| compound | space group | system | theory | result |
|---|---|---|---|---|
| Mg2AsBr | R3m, #160 | external pressure of 4 GPa | GGA-PBE | unit-cell parameter a 4.316 Å; lattice parameter c 19.39 Å; theoretical density 3.240 g/cc; mean nearest-neighbour distance 2.522 Å; min. Mg–1NN distance 2.442 Å; maximum first-shell Mg–neighbour separation r_max 2.494 Å |
| Fe2K2O3 | I2_13, #199 | - | PBE+U | unit-cell parameter a 8.380 Å |